Crystal  Space group  System  Theory  Surface energy [J/m2]
(0 1 0)-oriented Zr<sub>6</sub>GaC<sub>4</sub> surface  Cmcm  outermost layer 2 Zr, subsurface Ga  r2SCAN  2.78
BaAl4Sb2O12  I4/m  (110) surface, ending in half a plane of Ba over 3 O  r2SCAN  1.14
(2 0 1)-oriented V<sub>4</sub>C<sub>3</sub> surface  Cmmm  outermost layer V<sub>4</sub>C<sub>3</sub>, subsurface V<sub>4</sub>C<sub>3</sub>  r2SCAN  1.82
(1 1 0)-oriented La<sub>3</sub>AlO surface  Pm-3m  outermost layer a half layer of La, subsurface LaAlO  r2SCAN+rVV10  1.31
Ba3BiN  P63/mmc  (10-11) surface, ending in half a plane of N over 2 Ba  r2SCAN+rVV10  0.75
(1 0 3)-oriented alpha-CeIr<sub>2</sub>Si<sub>2</sub> surface  -  outermost layer Ir, subsurface Si, pattern: 2 of 2 that end so  r2SCAN  1.67
(1 1 0)-oriented Ag<sub>2</sub>BeSiSe<sub>4</sub> surface  I-4  outermost layer a half layer of AgBe, subsurface Se  r2SCAN  0.54
(1 1 0)-oriented LiCrSi<sub>2</sub>O<sub>6</sub> surface  P2<sub>1</sub>/c  outermost layer 2 O, subsurface 2 Cr  r2SCAN+U  1.18
(0001)-oriented ErAl<sub>2</sub>Ge<sub>2</sub> surface  P-3m1  outermost layer Al, subsurface Ge  r2SCAN  0.83
(1 0 0)-oriented Y<sub>3</sub>RuPd<sub>2</sub> surface  P4/mmm  outermost layer a half layer of Y, subsurface RuPd<sub>2</sub>  r2SCAN  1.74
(0 1 0)-oriented orthorhombic LaTaO<sub>4</sub> surface  -  outermost layer O, subsurface La  r2SCAN  0.80
(1 3 0)-oriented Ta<sub>3</sub>AlC surface  Cmcm  outermost layer Al, subsurface 3 Ta  r2SCAN  2.33